Calculated properties

When the O-Sc pair (Oᵢ–Sc_{Si}) in 4H-SiC (4H polytype, charge +1, spin 1, on the quasi-cubic site of Si, about C1 symmetry, nucleus: C with 3 Si at 1.85 to 1.88 Å and 1 Sc at 2.13 Å, 3.68 Å from the atom with the most spin) is calculated with DD-PBE0 on HSE06 geometries (remark: the ground state is unsure), the isotropic ¹³C hyperfine coupling constant is 20.7 MHz, the axial component b of the carbon-13 hyperfine tensor (A∥ = a + 2b) is 21.0 MHz and the net unpaired spin inside the atomic Voronoi polyhedron is 0.431 electrons. We ran hybrid DFT (HSE06) on substitutional Cd in C (Fd3̄m) (charge 0, spin 1, about C3v symmetry, nucleus: C with 4 C at 1.52 to 1.54 Å, 3.68 Å from the atom with the most spin, mean of 6 alike) and found that its isotropic ¹³C hyperfine coupling constant is 3.32 MHz, its axial component b of the carbon-13 hyperfine tensor (A∥ = a + 2b) is 0.75 MHz, its net unpaired spin inside the atomic Voronoi polyhedron is 0.009 electrons, its s-projected spin magnetization within the atom's PAW sphere is 0.001 electrons and its PAW-sphere p spin population of the atom is 0.006 electrons.